Computed values

We ran HSE06 hybrid DFT on C10Ge5Si3Sn2 [No. 5] (remark: doubtful: it includes the strain energy of another functional's geometry) and found that its mixing energy relative to SnSi4C5 and SnGe4C5 in the I-4m2 structure is 10.29 meV per atom.